Simulation summary

a-In–Ga–Zn–O with cation ratio In:Ga:Zn = 10:1:1, In atom (bonded to 5 O at 2.09 to 2.22 Å), defect-free, quenched sample 7
functional: r2SCAN with semicore states
remark: such values missed their lab check, which had only other elements; a learned potential made the glass
¹¹⁵In quadrupolar coupling constant C_Q: -233 MHz

reaction Ni(tmeda)Cl2* + Al(N(CH3)2)2* → Ni(tmeda)Cl* + Al(N(CH3)2)2Cl* on Al-terminated Ni2Al3(10-11), tmeda: tetramethylethylenediamine
functional: r2SCAN+rVV10//rev-vdW-DF2
remark: the same calculation in rev-vdW-DF2 missed its lab check
activation barrier from reactants adsorbed at infinite separation: 0.66 eV

fluorinated bixbyite In2O3(111), with 3.4 bridging F per nm², Cl atom (bonded to 2 In of the surface) of reacted SiMe3Cl (split into C3H9FSi (with F from the slab, with no bond to the surface) and Cl (on In)), coverage 0.56 per nm²
functional: r2SCAN on r2SCAN+rVV10 geometries
remark: other products may be lower
atoms-in-molecules (AIM) charge on Cl in the ground state: -0.67 e
Bader atomic charge q(Cl) in the core-hole final state, hole charge counted: 0.03 e
Bader electrons gained by the adsorbate upon core-hole creation (overestimates the charge transfer): 0.28

β-Si$_3$N$_4$ (0001) surface without adsorbates, surface Si atom (bonded to 3 N, and to Co of the adsorbate; 0.2 Å below the adsorbate-free surface's top heavy atom) beside intact adsorbed CoCp(CO)2, coverage 0.67 per nm²
functional: r2SCAN on r2SCAN+rVV10 geometries
remark: the surface is metastable, as it has a lower form
atoms-in-molecules (AIM) charge on Si in the ground state: 2.41 e
Bader atomic charge q(Si) in the core-hole final state, hole charge counted: 2.06 e

Sn-O scission by H$_3$PO$_4$(aq) in Sn(CH$_3$)$_2$(OH)-OSn(OH)$_2$CH$_3$ (Sn-oxo resist cluster model), 3 further explicit waters, etchant at 1 mol/L, a path on which the metal first binds the new group
functional: ωB97M-V/C-PCM//B3LYP-D4
remark: this method missed its lab check; the change with temperature is unreliable; rough, as its top isn't a saddle; the metal has fewer neighbors than in many solids, so may react far more easily than its film; the metal may hold too few waters; ωB97M-V's barriers on metals are below measured ones; forms with a further bridge, which can be much lower, were left out
log10(k$_{Eyring}$/s⁻¹) per bond at 80 °C with 1 mol/L etchant: 7.3
log10(k$_{Eyring}$/s⁻¹) per bond at 160 °C with 1 mol/L etchant: 8.2

Si dangling bond (backed by three C) with added OH near the interface of nitrided SiO2 on the polar faces of 4H-SiC, 0.7 Å into the 4H-SiC from interface 1, the Si face, (0001), of 4H-SiC against nitrided SiO2
functional: r2SCAN meta-GGA
remark: one site in one model; shallow levels aren't counted; a lower structure may be missing; its depth differs with its charge
charge state stable throughout the bandgap of 4H-SiC: 0.00 e

gas-phase dissociative ionization e⁻ + Sn(OH)(iPr-amd) → Sn(iPr-amd) + OH⁺ + 2 e⁻, iPr-amd: N,N'-diisopropylacetamidinato
functional: r2SCAN-D4//ωB97X-D3(BJ)
remark: not checked against measurements
thermochemical reaction threshold ΔE(0 K): 16.81 eV

Si, defect pair of a substitutional Al impurity and a substitutional Se impurity, in its lowest form at each charge
functional: HSE06 hybrid DFT
defect level E(+1/0) − E$_v$, hydrostatic strain with ΔV/V₀ = -1.5%: 0.904 eV
defect level E(+1/0) − E$_v$, hydrostatic strain with ΔV/V₀ = +1.5%: 0.918 eV
charge transition level ε(+1/0) relative to the VBM at -2% biaxial strain in the (001) plane, most favorable defect orientation: 0.775 eV
charge transition level ε(+1/0) relative to the VBM at +2% biaxial strain in the (001) plane, most favorable defect orientation: 0.720 eV
CTL (+1/0) from the valence band edge at -1% strain, [110] uniaxial loading, most favourable orientation: 0.820 eV
CTL (+1/0) from the valence band edge at +1% strain, [110] uniaxial loading, most favourable orientation: 0.851 eV

rutile SnO$_2$ [P4$_2$/mnm], C-for-O substitution, charge +3, spin 1/2, about C1 symmetry, nucleus: Sn with 5 O at 2.00 to 2.04 Å, 2.81 Å from the atom with the most spin
functional: HSE06 hybrid DFT
remark: this charge is never the stable one; a lower, rearranged state exists
Voronoi spin population of the atom: 0.045 electrons
net s-electron spin within the atom's projector augmented-wave sphere: 0.008 electrons
p contribution to the site's PAW-sphere spin magnetisation: 0.013 electrons
d contribution to the site's PAW-sphere spin magnetisation: 0.012 electrons
f-projected spin magnetization within the atom's PAW sphere: 0.002 electrons

AlN, defect pair of a Be-for-Al substitution and a Zn-for-Al substitution, charge +1, spin 3/2, about Cs symmetry, nucleus: Al with 4 N at 1.87 to 1.90 Å, 1.89 Å from the atom with the most spin, mean of 2 alike
functional: r2SCAN on HSE06 geometries
remark: a lower, rearranged state exists; a state with opposed spins is lower; the ground state is unsure
aluminum-27 nuclear quadrupole coupling eQV_zz/h: 4.59 MHz
Voronoi spin population of the atom: -0.003 electrons

otherwise clean GaP(110) surface, reaction Cl* + H* → HCl(g) (recombinative desorption) at two top atoms that face each other across a trough (Ga-Cl and P-H), 1.25 nm² cell
functional: r2SCAN+rVV10
remark: the saddle may be that of another motion; charges from the smooth valence density
AIM charge of the reacting Ga atom in the transition structure: 0.86 e
AIM charge of the reacting P atom in the transition structure: -0.78 e
AIM charge of the reacting H atom in the transition structure: 0.33 e
AIM charge of the reacting Cl atom in the transition structure: -0.29 e

zinc-blende BN, defect pair of a S-for-N substitution and a B vacancy, charge +1, spin 1/2, about Cs symmetry, nucleus: N with 3 B at 1.53 to 1.56 Å, 2.86 Å from the atom with the most spin
functional: HSE06 hybrid DFT
remark: may be spin-contaminated
p contribution to the site's PAW-sphere spin magnetisation: -0.385 electrons